Calculated properties

| crystal | system | functional | remark | conduction band minimum below the vacuum level [eV] |
|---|---|---|---|---|
| PbAt2 | 2D form, 180°-twisted bilayer, At-on-Pb stacking | rVV10 | - | 4.2 |
| Te2As2S | 2D form, two monolayers in the same orientation, tellurium above arsenic | v2-sregTM | - | 4.0 |
| nickel(IV) oxide | 2D form, bilayer, 180° twist, O on top of O | HSE06+D3 | - | 6.8 |
| scandium sesquiselenide | 2D form | WC | - | 4.9 |
| InGaSe2 | sheet, two layers, turned 180°, Se over Se | HSE06+D3(BJ) | doubtful | 3.9 |
| PbZnSeTe | 2D form, two monolayers stacked with a 180° twist, selenium over hollow sites | HISS | doubtful | 4.4 |
| WSTe | 2D form, two monolayers in the same orientation, sulfur above tellurium | r2SCAN+D3(BJ) | doubtful | 3.1 |
| Po2Bi2S | 2D form, two monolayers in the same orientation, polonium above sulfur | HSE12 | - | 4.3 |
| LaFI2 | 2D form, two monolayers in the same orientation, iodine above lanthanum | LDA | - | 3.9 |
| Ga2TeSe | 2D form, two monolayers stacked with a 180° twist, selenium over hollow sites | HSEsol | doubtful | 3.6 |
| BSe | sheet, two layers, turned 180°, Se over Se | r2SCAN+D3(BJ) | - | 3.0 |
| Sb2S2Te | 2D form, two monolayers in the same orientation, sulfur above tellurium | r2SCAN+rVV10 | - | 4.9 |